Computed values

We ran PET-OMAD-S (machine-learned potential) on Co3NiSi4 (space group R3) and found that its volume is 10.6 Å³/atom.
When CdSnO2 (space group P4mm) (P = 3 GPa) is calculated with LDA (VWN), the calculated smallest direct gap is 1.057 eV.